DFT results

r2SCAN run on Ba1 Ho2 O5 Zn1 (Pnma) finished: incompressibility K = 143 GPa
r2SCAN+rVV10 run on anti-PbCl2-type rubidium telluride finished: incompressibility K = 12.2 GPa
r2SCAN run on Fe6NiGaN2 (Fm-3m) finished: incompressibility K = 183 GPa
r2SCAN run on F10 K1 Y3 (Fm-3m) finished: incompressibility K = 94.2 GPa
r2SCAN run on Ge2 Ni9 Si1 (P4/mmm) finished: incompressibility K = 222 GPa
r2SCAN run on RuO2 (Pa-3) finished: incompressibility K = 264 GPa; vs measured: bulk modulus = 399 GPa (cubic Pa-3)
r2SCAN run on Sr2Cu2S3 (C2/m) finished: incompressibility K = 62.0 GPa
r2SCAN run on Ba4Ti11O26 (P1) finished: incompressibility K = 122 GPa
r2SCAN run on tau-phase Tm2Ni21B6 finished: incompressibility K = 222 GPa
r2SCAN run on Ge1 Mn1 Ru1 Ta1 (F-43m) finished: incompressibility K = 256 GPa
r2SCAN run on Fe7 In1 N2 (Fm-3m) finished: incompressibility K = 189 GPa
r2SCAN run on Ca3GaAs3 (Pnma) finished: incompressibility K = 49.2 GPa
r2SCAN run on Ag2 Nb4 O19 Se4 (P-1) finished: incompressibility K = 57.8 GPa
r2SCAN run on CrCoAl12 (Amm2) finished: incompressibility K = 107 GPa
r2SCAN run on Sc6NiIr5 (Cmmm) finished: incompressibility K = 167 GPa
r2SCAN run on Ir1 Ru1 Sc4 (P4/mmm) finished: incompressibility K = 77.0 GPa